First-principles data

Q: What does r²SCAN on HSE06 geometries give for a substitutional C impurity at the B site complexed with a substitutional C impurity at the N site (C(B)–C(N)) in hexagonal boron nitride (at the measured lattice, charge -1, spin 1/2, about C2v symmetry, nucleus: B with 3 N at 1.42 to 1.45 Å, 4.35 Å from the atom with the most spin, mean of 2 alike) (remark: in a test radical the isotropic part was over 25% off the all-electron value)?
A: The isotropic ¹¹B hyperfine coupling constant is 2.36 MHz and the axial part b of the boron-11 hyperfine tensor (where A∥ = a + 2b) is 1.24 MHz.